At the MACE-MPA-0 (machine-learned potential) level, SnCdTeO6 in P312 shows a formation energy of -1.44 eV per atom.
At the vdW-DF-C09 level, PtV3Hf2 in R-3m (remark: doubtful: it includes the strain energy of another functional's geometry) shows a formation energy of -0.45 eV per atom.
At the SevenNet-l3i5 (machine-learned potential) level, PbB2ZrS5O in P1 shows a formation energy of -0.98 eV per atom.
At the SevenNet-l3i5 (machine-learned potential) level, Ge2Si in I4/mcm shows a formation energy of 0.37 eV per atom.
According to AM05, gamma-Ni3Mo (remark: doubtful: it includes the strain energy of another functional's geometry) has a formation energy of -0.12 eV per atom.
At the r2SCAN level, Fe2Mn2ZrHfP4 in C222 shows a formation energy of -0.75 eV per atom.
According to PBEsol, Cd3ZnBe2Te6 in P1 has a formation energy of -0.36 eV per atom.
According to PET-OMat-S (machine-learned potential), ZnSc2 in Cmcm has a formation energy of -0.25 eV per atom.
According to r2SCAN, SnGaYMg in Pmmm has a formation energy of -0.52 eV per atom.
At the r2SCAN+rVV10 level, IrMo3Zr2 in R-3m shows a formation energy of -0.34 eV per atom.
According to LAK, SnAlTiPbO6 in Pm (remark: doubtful: it includes the strain energy of another functional's geometry) has a formation energy of -2.40 eV per atom.
According to r2SCAN, Ir4LuLaB4N2 in Cmmm has a formation energy of -0.99 eV per atom.
According to HSE06, brownmillerite-type dicalcium aluminate has a formation energy of -3.13 eV per atom. As measured, Ca2Al2O5 (phase not stated) has a formation enthalpy of -704 kcal/mol (298 K).
At the PET-MAD-S 1.6 (machine-learned potential) level, Au2ScMg in Fm-3m shows a formation energy of -0.76 eV per atom.
According to vdW-DF-cx, Hg3MgS4 in P3m1 has a formation energy of -0.75 eV per atom.
According to r2SCAN+SOC, MoWNbC3 in Cm has a formation energy of -0.21 eV per atom.
At the GAM level, AgRbTe in P6_3/mmc shows a formation energy of -0.57 eV per atom.
At the vdW-DF2 level, AgKF2 in R-3m shows a formation energy of -2.22 eV per atom.
According to PET-OMat-S (machine-learned potential), NbTaN2 in Pmma has a formation energy of -1.09 eV per atom.
According to PBEsol, Cu2SrSi in P6_3/mmc has a formation energy of -0.31 eV per atom.
According to PET-OMat-S (machine-learned potential), Co4PtNi in P6/mmm has a formation energy of 0.01 eV per atom.
According to r2SCAN, Al4Zn3La2In in P-4m2 has a formation energy of -0.47 eV per atom.
According to r2SCAN+rVV10, WSSe in C2/m has a formation energy of -0.51 eV per atom.
According to SevenNet-0 (machine-learned potential), Pd3Mo in Pmmn has a formation energy of -0.15 eV per atom.